{"formula": "MnPdGa4", "sg": "#139", "xc": "r2SCAN", "average volume per atom [Å3/atom]": 17.0}
{"formula": "AlSi", "sg": "#147", "xc": "r2SCAN", "average volume per atom [Å3/atom]": 18.4}
{"formula": "SrTiTeO5", "sg": "#7", "xc": "r2SCAN", "average volume per atom [Å3/atom]": 13.4}
{"formula": "BaY3InSi2", "sg": "Pm", "xc": "r2SCAN", "average volume per atom [Å3/atom]": 28.3}